First-principles data

compound; space group; system; functional; remark; result
Ti2TaSi3; P2/m, no. 10; -; DFT (PBEsol); without LO-TO splitting; highest zone-center phonon 378 cm-1
LaRu2AlO6; Pmn21; (110) surface, 8.9 Å film; DFT (PBEsol); -; density of states within about 0.2 eV of the Fermi level 0.497 states/eV per atom
In2K3Br5; I4/mmm, no. 139; neutral In-on-K antisite defect (In(K)) (site 1 of 2), pure-element reservoirs, 30-atom supercell; hybrid DFT (HSE06); doubtful: it includes the strain energy of another functional's geometry; formation energy 2.44 eV
SnIn5Ag3; Cm, no. 8; neutral In vacancy (V(In)) (site 2 of 5), pure-element reservoirs, 27-atom supercell; hybrid DFT (HSE06); doubtful: it includes the strain energy of another functional's geometry; formation energy 0.49 eV